| Compound | Symmetry | Theory | Result |
|---|---|---|---|
| magnesium hexafluoroantimonate | C2 | r²SCAN+rVV10 | nearest neighbours (Sb–F) 1.85 Å; nearest neighbours (Mg–F) 2.00 Å |
| palladium dioxide | P-3m1 | r²SCAN+rVV10 | nearest neighbours (Pd–O) 2.01 Å |
| Sr2Co(BO3)2 | C2/m | r²SCAN+U | nearest neighbours (B–O) 1.37 Å; nearest neighbours (Co–O) 2.10 Å; nearest neighbours (Sr–O) 2.58 Å |
| Sr6IrZn | C2/m | r²SCAN+rVV10 | nearest neighbours (Sr–Ir) 2.91 Å; nearest neighbours (Sr–Zn) 3.16 Å |